Crystal  System  Theory  Remark  ΔE<sub>B</sub>(Sc 2p) relative to Sc_Al (q = 0) [eV]  Initial-state contribution to the Sc 2p core-level shift relative to substitutional Sc on the Al site in charge state 0 [eV]  Final-state contribution to the Sc 2p core-level shift relative to Sc on the Al site in charge state 0 [eV]
AlN  B<sub>Al</sub>–Sc<sub>Al</sub> pair, charge 0, atom: Sc with 4 N at 2.03 to 2.08 Å, part of the defect  r2SCAN ΔSCF  such values missed their lab check, which had only other elements  0.03  0.09  -0.06